We ran r2SCAN on trigonal BaGeTeO6 [P312, no. 149] and found that its static dielectric constant is 9.7.